DFT results

[transition-state theory on r²SCAN+rVV10] amorphous SiO2 surface bearing 4.1 OH groups per nm², bis(ethylbenzene)molybdenum adsorbed on a full inhibitor layer of butylphosphonic acid (bound by BuPO3H2 + OH* → PC4H10O3* + H2O; 3.4 per nm²), less one molecule per cell,, 1.45 nm² cell, gas at 10 Pa (remark: not checked against measurements; a better pose may have been missed; one patch of a glass that a learned potential made; the slab has a lower form; with estimated vibrations): log10 of the equilibrium site occupancy (fraction of sites) by the intact molecule at 250 °C, neglecting reactions = -7.0